DFT results

| Compound | Symmetry | Case | Functional | Result |
|---|---|---|---|---|
| AuAg<sub>2</sub>Zn | I4/mmm, #139 | in the AuCu<sub>2</sub>Zn lattice | r2SCAN | average distance from each atom to its closest neighbor 2.676 Å; average Ag-site bond length (12 nearest neighbors) 2.677 Å |
| Ta<sub>2</sub>IrPtCu<sub>2</sub>Al<sub>2</sub> | P-4m2, #115 | in the Zr<sub>2</sub>IrPtCu<sub>2</sub>Al<sub>2</sub> lattice | r2SCAN | average distance from each atom to its closest neighbor 2.721 Å; average Ta-site bond length (8 nearest neighbors) 2.733 Å |
| TiGe<sub>3</sub>O<sub>8</sub> | C2/m, #12 | in the SnGe<sub>3</sub>O<sub>8</sub> lattice | r2SCAN | average distance from each atom to its closest neighbor 1.913 Å; average Ti-site bond length (6 nearest neighbors) 1.972 Å |
| ZrMo<sub>3</sub>C<sub>2</sub>N<sub>2</sub> | Pmmm, #47 | in the ZrNb<sub>3</sub>C<sub>2</sub>N<sub>2</sub> lattice | r2SCAN | average distance from each atom to its closest neighbor 2.215 Å; average Mo-site bond length (6 nearest neighbors) 2.241 Å |
| CuPd<sub>2</sub>In | Fm-3m, #225 | in the HfPd<sub>2</sub>In lattice | r2SCAN | average distance from each atom to its closest neighbor 2.834 Å; average Cu-site bond length (8 nearest neighbors) 2.834 Å |
| Nb5Fe | P4/mmm | +1.6% biaxial strain in the (001) plane, other dimensions held | r2SCAN | average distance from each atom to its closest neighbor 2.816 Å; minimum first-shell distance around Fe 2.773 Å; longest Fe bond length in the first coordination shell 2.773 Å |
| ZnSnP<sub>2</sub> (zinc tin phosphide) | P-4m2, #115 | (001) in-plane biaxial strain of +1.6%, no out-of-plane cell relaxation | r2SCAN | average distance from each atom to its closest neighbor 2.439 Å; minimum first-shell distance around Sn 2.548 Å; longest Sn bond length in the first coordination shell 2.548 Å |
| BaAuPb<sub>3</sub> | I4mm, #107 | in the BaAuIn<sub>3</sub> lattice | r2SCAN | average distance from each atom to its closest neighbor 2.928 Å; average distance from the Pb site to its first coordination shell 2.947 Å |
| TaS<sub>2</sub> (tantalum disulfide) | R-3m, #166 | (0001) in-plane biaxial strain of -2.4%, no out-of-plane cell relaxation | r2SCAN+D3(BJ) | average distance from each atom to its closest neighbor 2.449 Å; minimum first-shell distance around S 2.449 Å; longest S bond length in the first coordination shell 2.449 Å |
| MgZn<sub>3</sub>S<sub>2</sub>Se<sub>2</sub> | Fmm2, #42 | in the MgCd<sub>3</sub>S<sub>2</sub>Se<sub>2</sub> lattice | r2SCAN | average distance from each atom to its closest neighbor 2.539 Å; average Zn-site bond length (4 nearest neighbors) 2.553 Å |
| YRh<sub>2</sub>NiB | P4/mmm, #123 | uniaxial strain ∥ [100]: +2%, transverse dimensions constant | r2SCAN | average distance from each atom to its closest neighbor 2.216 Å; minimum first-shell distance around Y 2.883 Å; longest Y bond length in the first coordination shell 2.985 Å |
| AgO<sub>2</sub> | Immm, #71 | in the LiO<sub>2</sub> lattice | r2SCAN | average distance from each atom to its closest neighbor 1.644 Å; average Ag-site bond length (8 nearest neighbors) 2.146 Å |
| MgTe (magnesium telluride) | R-3m, #166 | uniaxial strain ∥ [11-20]: -3%, transverse dimensions constant | r2SCAN+D3(BJ) | average distance from each atom to its closest neighbor 2.751 Å; minimum first-shell distance around Mg 2.751 Å; longest Mg bond length in the first coordination shell 2.887 Å |
| A15 trivanadium silicide | - | uniaxial strain ∥ [110]: -3%, transverse dimensions constant | r2SCAN | average distance from each atom to its closest neighbor 2.359 Å; minimum first-shell distance around Si 2.579 Å; longest Si bond length in the first coordination shell 2.597 Å |
| Zn5Si | P-62m | on the lattice of Cu5Si | PBEsol | average distance from each atom to its closest neighbor 2.523 Å; average Zn-site bond length (12 nearest neighbors) 2.527 Å |
| Ti<sub>5</sub>Te | C2/m, #12 | in the Zr<sub>5</sub>Te lattice | r2SCAN | average distance from each atom to its closest neighbor 2.983 Å; average Ti-site bond length (10 nearest neighbors) 3.130 Å |